Calculated properties

With WC, we obtain for TaZrSi2 [R-3m] (-1% isotropic strain within the (0001) plane) an electronic DOS g(E_F) of 0.647 states/eV per atom and an avg. Fermi velocity v_F of 5.085 10⁵ m/s.